Computed values

Y2Sc3AlN6 (space group Pm), P substituting for N (site 1 of 6), 1 in 12; r2SCAN+rVV10; calculated widest gap near the Fermi level: 0.520 eV; calculated gap between filled and empty levels: 0.520 eV
InScMgS4 (space group Imma); r2SCAN+rVV10; calculated widest gap near the Fermi level: 1.123 eV; calculated gap between filled and empty levels: 1.123 eV
HfAsO4F (space group C2/m), neutral vacancy on the F sublattice (V_F), supercell size: 28 atoms; WC; calculated widest gap near the Fermi level: 2.461 eV; calculated gap between filled and empty levels: 0.555 eV
ordered Cd0.25Zn0.75S0.75Se0.25 (space group P3m1), substitutional Ga impurity at the Cd site (Ga_Cd) (next to 4 S), 1-in-8 replacement; HLE16; calculated widest gap near the Fermi level: 1.347 eV; calculated gap between filled and empty levels: 0.127 eV
ordered Sr0.5Ca0.5Ga2O4 (space group Imm2), neutral vacancy on the O sublattice (V_O) (site 2 of 3), supercell size: 28 atoms; DD-RSH-CAM; calculated widest gap near the Fermi level: 5.317 eV; calculated gap between filled and empty levels: 5.317 eV
ordered In0.4Al0.6P (space group I-4m2), substitutional S impurity at the P site (S_P) (next to 4 In), 1-in-25 replacement; HSE06 hybrid DFT; calculated widest gap near the Fermi level: 2.146 eV; calculated gap between filled and empty levels: 0.000 eV
ZrSr2GeO6 (space group Fm-3m), substitutional Sn impurity at the Ge site (Sn_Ge), 1-in-4 replacement; r2SCAN0; calculated widest gap near the Fermi level: 7.144 eV; calculated gap between filled and empty levels: 7.144 eV
InLiRb2F6 (space group Fm-3m); HSE06 hybrid DFT; calculated widest gap near the Fermi level: 7.846 eV; calculated gap between filled and empty levels: 7.846 eV
NiTa2O6 (space group P42/mnm), Sn substituting for Ni, 1 in 4; r2SCAN+rVV10 (remark: doubtful: the moment doesn't fit the electron count, so bands are partly filled on this k-mesh); calculated widest gap near the Fermi level: 1.589 eV; calculated gap between filled and empty levels: 0.000 eV
InSrP (space group P3m1), substitutional Tl impurity at the In site (Tl_In), 1-in-9 replacement; LAK; calculated widest gap near the Fermi level: 1.010 eV; calculated gap between filled and empty levels: 1.010 eV
Mg2TiO4 (space group Pbam); MN15-L; calculated widest gap near the Fermi level: 3.591 eV; calculated gap between filled and empty levels: 3.591 eV
InGaZnO4 (space group R3m); r2SCAN+rVV10; calculated widest gap near the Fermi level: 1.742 eV; calculated gap between filled and empty levels: 1.742 eV; vs measured: InGaZnO4 (R-3m): band gap 3.5 eV (single crystal)
Sn2BaCs2Te4 (space group C2/m), neutral interstitial H atom (H_i), supercell size: 27 atoms; HSE06 hybrid DFT; calculated widest gap near the Fermi level: 1.182 eV; calculated gap between filled and empty levels: 0.000 eV
Al2Ga2B3P7 (space group Cm), neutral antisite Ga on the Al sublattice (Ga_Al) (site 1 of 2), supercell size: 42 atoms; DFT-LDA; calculated widest gap near the Fermi level: 0.467 eV; calculated gap between filled and empty levels: 0.467 eV
NaBeP (space group P-6m2), Al substituting for Be, 8.33% Al; HSE06 hybrid DFT; calculated widest gap near the Fermi level: 1.044 eV; calculated gap between filled and empty levels: 0.000 eV
ordered In0.375Ga0.625P (space group Cm), substitutional Si impurity at the Ga site (Si_Ga) (site 2 of 5), 1-in-15 replacement; DD-r2SCANH (remark: doubtful); calculated widest gap near the Fermi level: 1.086 eV; net spin moment of the cell: 0.500 μB; largest spin moment on one atom: 0.034 μB